First-principles data

hybrid DFT (HSE06) run on CePuCl5 (P2_1/m, no. 11) finished: theoretical energy band gap = 0.78 eV